[DFT (r2SCAN)] Hf2ZnC (Cmcm): formation energy = -0.74 eV per atom
[DFT (r2SCAN)] SnZrGe2O8 (P-42m): density = 6.257 g/cm³, mean distance to the nearest neighbour = 1.922 Å, lattice constant a = 4.820 Å, lattice constant c = 5.520 Å, mean distance from the Sn site to its 4 nearest neighbours = 1.944 Å
[DFT (LDA)] 1T-titanium diselenide, [11-20] axis strained by +1.5%, remaining dimensions unchanged: density of states within about 0.2 eV of the Fermi level = 0.324 states/eV per atom, mean Fermi velocity = 3.953 10⁵ m/s, energy relative to the unstrained cell = 1.733 meV/atom, uniaxial stress, positive in tension = 1.835 GPa
[DFT (r2SCAN)] FePtF6 (P-31c), AFM, alternating (0001) planes: calculated band gap = 0.00 eV
[TASK] CsScH2P2O8 (P21/c): calculated band gap = 6.38 eV
[r2SCAN+D3(BJ)] scandium(III) sulfide (Fddd), at a pressure of 0.5 GPa (remark: doubtful): mean electron effective mass = 0.45 electron masses
[hybrid DFT (HSE06)] IrFeBi2O8 (Cmmm): largest spin moment on one atom = 4.176 μB
[DFT (LDA)] Nb3Co2NiSi3 (P3m1) (remark: doubtful: it includes the strain energy of another functional's geometry): formation energy = -0.33 eV per atom
[DFT (PBEsol)] In3Ga4P6As (Cm), biaxially strained by -0.75% in the (100) plane: mean electron effective mass = 0.07 electron masses
[SOGGA] BaSnScNbO6 (R3m) (remark: doubtful): hole mass (harmonic mean over directions) = 1.110 m_e
[RPA@r2SCAN] Ti3MoCo2 (P-3m1): formation energy = -0.29 eV per atom
[DFT (PBEsol)] LiAgC2N2 (R-3m): volume = 13.8 Å³ per atom
[r2SCAN-L] Ag7Ga2 (P-3m1), +2% uniaxial strain parallel to [0001]: density of states within about 0.2 eV of the Fermi level = 0.277 states/eV per atom, uniaxial stress, positive in tension = 1.743 GPa
[DFT (r2SCAN)] Sc4TiCd5 (P4/mmm), biaxially strained by -0.5% in the (110) plane (remark: doubtful): volume = 21.1 Å³ per atom
[r2SCAN+rVV10] Fe3SnS2 (P6_3/mmc): formation energy = 0.00 eV per atom
[DFT (PBEsol)] CdBH5 (C2/c): mean electron effective mass = 0.54 electron masses